r²SCAN+U gives cesium chromium trichloride in C2/c a largest atomic moment of 3.43 μB, a magnetisation of 0.00 T and a lead of parallel spins over the best other order of -36 meV per magnetic atom. When CsCrCl3 (phase not stated) is measured, the ordered moment is 3.2 μB (for Cr, neutron diffraction).
r2SCAN meta-GGA gives CuNiO5S in C2/c a largest atomic moment of 1.65 μB, a magnetisation of 0.00 T and a lead of parallel spins over the best other order of -11 meV per magnetic atom.